Crystal  Space group  Case  Functional  Computed band gap [eV]
orthorhombic ZrSn₃O₈  Fmm2, orthorhombic  -  PBE  2.6
Ga2SeS  -  sheet  HSEsol  2.9
Li2Si  R-3m  (11-20) surface, 8.6 Å film  PBE+D3(BJ)  0.0
1T-CrTe₂  -  freestanding sheet, number of layers: 4  optB88-vdW  0.0